Simulation summary

Crystal  Symmetry  Case  Functional  Remark  Result
single gas-phase pair of neutral Be and Co atoms  -  lowest state found, referenced to the free atoms  scalar-relativistic r2SCAN  not checked against measurements; r2SCAN's free Co atom has a configuration that isn't the lowest in CCSD(T)  interaction energy (1.2 Å apart) 4.916 eV; interaction energy (1.3 Å apart) 2.453 eV; interaction energy (1.4 Å apart) 0.887 eV; interaction energy (1.5 Å apart) -0.092 eV; interaction energy (1.6 Å apart) -0.682 eV
hydroxylated monoclinic ZrO2(-111), with 4.5 bridging OH per nm²  -  reaction O-Hf(C5H5)(NMe2)2* + H2O → O-Hf(C5H5)(NMe2)(OH)* + HNMe2 (co-reactant's ligand exchange; following O-H* + HfCp(NMe2)3 → O-Hf(C5H5)(NMe2)2* + HNMe2; the grafted Hf is bonded to two O of the surface), 1.33 nm² cell  transition-state theory on ωB97M-V//r2SCAN+rVV10  r2SCAN+rVV10 missed its lab check on barriers; a higher saddle may lie on the way; the barrier may be largely the molecule's release from another site  log10 of the rate of crossing the barrier in s⁻¹ (from the gas at 1 Torr, per free site, 300 °C) 4.1; log10 of the rate of crossing the barrier in s⁻¹ (from the gas at 1 Torr, per free site, 400 °C) 3.7; log10 of the rate constant of crossing the barrier in s⁻¹ (from the adsorbed state, 100 °C) 2.1; log10 of the rate constant of crossing the barrier in s⁻¹ (from the adsorbed state, 200 °C) 4.3; log10 of the rate constant of crossing the barrier in s⁻¹ (from the adsorbed state, 300 °C) 5.8; log10 of the rate constant of crossing the barrier in s⁻¹ (from the adsorbed state, 400 °C) 6.8
amorphous Al2O3 on amorphous SiO2  -  Si atom (bonded to 4 O at 1.58 to 1.78 Å; 2.9 Å from the defect's centre; 0.5 Å into the amorphous SiO2 from the interface) at an O vacancy (charge +2; 1.7 Å into the amorphous SiO2 from the interface) in a stack  HSE06 ΔSCF  atoms' shifts narrowly missed their lab check; one small model of the interface; atoms move off their sites; not converged with the cell's size; the frozen core made Si's shifts 12% too large in test molecules  core-level Si 2p binding-energy shift (relative to the mean line inside the amorphous SiO2 without the defect) 1.40 eV
corundum (aluminium oxide)  -  bromine at the oxygen position, q = +1, defect density 1×10²⁰ cm⁻³, without phonon-carrier scattering, orientational average  r2SCAN + T-matrix and Boltzmann transport  this method missed its lab check on dopants that give free carriers; the defect's scattering is probably a little low  lattice thermal conductivity at 300 K (with only the defect's force-constant change) 32.3 W/(m K)
diamond cubic Si  Fd-3m  Au on Si's site next to C on Si's site, charge +1, Cs but nearly C3v symmetry, local vibrational mode: the highest of 2, mainly a stretch of Si-C  RPBE at r2SCAN's lattice  -  harmonic wavenumber (64-site cell, one k-point) 689 cm-1
gaseous WCl5(NHMe)  -  -  PBE0-D3(BJ)  -  shortest W-Cl distance (centre to ligand) 2.288 Å; longest W-Cl distance (centre to ligand) 2.311 Å; W-N distance (centre to ligand) 1.933 Å; intrinsic atomic orbital charge on the central W 1.41 e; Bader charge on the central W 2.63 e
a-In-Zn-O (cation ratio In:Zn = 1:1)  -  90 O atoms, non-defective cell, melt-quench realization 2  DFT (r2SCAN)  not checked against measurements; a learned potential made the glass  mean initial-state O 1s binding-energy shift (of the 5 bonded to 2 In and 1 Zn, relative to the mean of all) -0.09 eV; mean initial-state O 1s binding-energy shift (of the 26 bonded to 2 In and 2 Zn, relative to the mean of all) 0.07 eV; mean initial-state O 1s binding-energy shift (of the 5 bonded to 3 In, relative to the mean of all) -0.14 eV; mean initial-state O 1s binding-energy shift (of the 19 bonded to 3 In and 1 Zn, relative to the mean of all) -0.04 eV; mean initial-state O 1s binding-energy shift (of the 9 bonded to 4 In, relative to the mean of all) 0.12 eV; mean initial-state O 1s binding-energy shift (of the 5 bonded to 1 In and 2 Zn, relative to the mean of all) -0.21 eV
Si(CH$_{3}$)$_{3}$(OSiH$_{3}$) + HF reaction yielding SiF(CH$_{3}$)$_{3}$ + SiH$_{3}$(OH) in water  -  1 M undissociated species in pure water, implicit solvent only  DLPNO-CCSD(T)/CBS//B3LYP-D4 plus ωB97M-V/SMD solvation  checked against only a few measurements; the continuum hydrates HF too weakly  Gibbs energy of reaction at 25 °C -33.9 kJ/mol
t-ZrO$_{2}$:Mg (P42/nmc) with 3.12% Mg on the cation sublattice and 1.56% charge-compensating V_O on the O sublattice  -  polar-phase (111) in-plane lattice, ε$_{∥}$ = +2%, this phase in its lowest-energy epitaxial orientation, single quasirandom Zr$_{31}$MgO$_{63}$ supercell  DFT (LDA)  the same calculation in r2SCAN+rVV10 missed its lab check; the tetragonal cell is distorted, and is tetragonal only on average  energy relative to the polar Pca21 film -4.4 meV per formula unit
gaseous WI3  -  name: tungsten triiodide  binary-encounter-Bethe (BEB) theory on Hartree-Fock orbitals with an ωB97M-V threshold  not checked against measurements; Hartree-Fock's electronic state may differ from DFT's  electron-impact ionization rate coefficient (Maxwellian electrons, kT = 2 eV) 1.2e-15 m³/s; electron-impact ionization rate coefficient (Maxwellian electrons, kT = 3 eV) 7.7e-15 m³/s; electron-impact ionization rate coefficient (Maxwellian electrons, kT = 5 eV) 4.2e-14 m³/s; electron-impact ionization rate coefficient (Maxwellian electrons, kT = 10 eV) 1.8e-13 m³/s
AlN(0001), with NH2 on three in four of the top Al atoms and NH3 on the rest  -  reaction N-H* + Ru(C6H6)(chd) → N-Ru(chd)(C6H6·H)* (Ru(C6H6)(chd) = (benzene)(1,3-cyclohexadiene)ruthenium), 1.00 nm² cell  r2SCAN+rVV10  not checked against measurements; the polar slab has an unscreened field  reaction energy (from the separated reactants to the adsorbed products) 1.97 eV
gas-phase dissociative ionization e⁻ + SiH2(OSiMe3) → SiH(OSiMe3)⁺ + H + 2 e⁻  -  -  ωB97M-V//ωB97X-D3(BJ)  not checked against measurements  thermochemical threshold energy at 0 K 10.25 eV
amorphous multicomponent oxide with In, Ga and Zn cations in a mole ratio of 10:1:1  -  O atom (neighbours Zn at 1.98 Å (which has 4 O), In at 2.17 Å (5 O), In at 2.19 Å (5 O), In at 2.47 Å (6 O); 2.48 Å from the defect) at interstitial H (charge 0; as H on metal; nearest metals Zn at 1.7 Å, In at 2.2 Å, In at 2.8 Å, In at 3.0 Å and Ga at 3.2 Å)  HSE06 on r2SCAN geometries  a learned potential made the glass; the structure isn't a minimum in HSE06; this form is never the stable one in HSE06  net s spin on the atom (in its PAW sphere) 0.004 electrons; net p spin on the atom (in its PAW sphere) 0.104 electrons
α-cristobalite SiO$_{2}$ cut along the (101) plane and hydroxylated to 4.9 Q³ Si–OH groups per nm²  -  etch step (*O)3GeF + HCl(g) → (*O)2GeClF + *OH (HCl breaking the Ge-O back bond; Ge in place of the reacting Si atom), simulation cell of 1.63 nm²  HSE06-D3(BJ)//r2SCAN+rVV10  -  calculated gap of the thin slab with its surface states (before the step) 7.53 eV; highest occupied level of the slab (before the step, relative to vacuum) -9.20 eV; lowest unoccupied level of the slab (before the step, relative to vacuum) -1.67 eV; calculated gap of the thin slab with its surface states (at the transition state) 6.03 eV; calculated gap of the thin slab with its surface states (with the products adsorbed) 7.10 eV
the gas-phase dissociation TaF2Cl3⁺ → TaFCl3⁺ + F  -  -  ωB97M-V//ωB97X-D3(BJ)  not checked against measurements  dissociation energy at 0 K 2.12 eV
bare Rh(111)  -  surface Rh atom (bonded to 9 Rh, and to C of the adsorbate; 0.1 Å above the adsorbate-free surface's top heavy atom) beside reacted MgCp2 (split into C5H5Mg (on Rh) and C5H5 (on Rh)), coverage 1.01 per nm²  PBEsol ΔSCF on r2SCAN+rVV10 geometries  its lab check passed, but had no case like this; other products may be lower  core-level Rh 3d5/2 binding energy (from the Fermi level, calibrated to one measured line) 307.00 eV; core-level Rh 3d5/2 binding-energy shift (relative to the substrate's own line) -0.22 eV